First-principles data

* C_O with added H near the a-SiO2/a-InGaZnO4 interface, within non-crystalline InGaZnO4, 6.7 Å from interface no. 2: HISS (remark: one site in one model; shallow levels aren't counted; the passivant doesn't stay bonded at the defect; a nearby site is lower; a lower state of another sort isn't counted; includes a wider rearrangement of the stack; its depth differs with its charge) thermodynamically stable charge state with E_F at the valence band maximum of amorphous InGaZnO4 7 e, stable charge state at the CBM of amorphous InGaZnO4 3 e